Computed values

Crystal	Case	Functional	Remark	Result
gas-phase ion-pair formation e⁻ + Ge(NMe2) → Ge⁻ + NMe2⁺ (rearranged) + e⁻	-	CCSD(T)//ωB97X-D3(BJ)	not checked against measurements	0 K thermochemical limit for the reaction 7.69 eV
reaction Si3H8* → SiH3SiH2SiH2* + H* on Ni-terminated δ-Ni2Si(100) (axes b < a < c) precovered with 13.4 Si per nm²	1.05 nm² cell	harmonic transition-state theory on optB88-vdW//rev-vdW-DF2	the same calculation in rev-vdW-DF2 missed its lab check on clean surfaces' barriers; the surface itself rearranges	log10 of the forward rate coefficient in s⁻¹ at 200 °C 4.7; log10 of the forward rate coefficient in s⁻¹ at 300 °C 5.9; log10 of the forward rate coefficient in s⁻¹ at 400 °C 6.8; log10 kb (s⁻¹ per site, unit coverages) at 300 °C -3.9; log10 γ at 300 °C, γ = reaction probability per gas-surface collision -4.6